DFT results

According to HSE06+D3(BJ), Th3S3H3IBr2 in Cm, No. 8 has an incompressibility of 41 GPa.